1. monoclinic zirconium(IV) oxide, (Cl_O + Ta_Zr) complex, charge -1, spin 1/2, on the O site with 3 Zr at a mean 2.09 Å, about C1 symmetry, nucleus: Zr with 6 O at 2.03 to 2.26 Å and 1 Cl at 2.60 Å, 3.64 Å from the atom with the most spin: hybrid DFT (HSE06) (remark: not checked against measurements; this charge is never the stable one; the sign means little, as η is near 1) ⁹¹Zr quadrupole coupling constant C_Q 35.9 MHz, nuclear quadrupole coupling asymmetry η 0.93